1. LaHgMo2O8 (lanthanum mercury molybdenum oxide) [No. 2], window: 120 400: r²SCAN Raman efficiency of the most intense line between 120 and 400 cm⁻¹ 79.5 10⁻⁹ per cm and steradian, combined scattering efficiency of all Raman peaks from 120 to 400 cm⁻¹ (longitudinal optical phonons omitted) 604.7 10⁻⁹ per cm and steradian, Raman area ratio A_peak/A_total (strongest peak within 120–400 cm⁻¹ over full spectrum) 6 %, highest Γ-point phonon frequency without LO–TO splitting 954 cm-1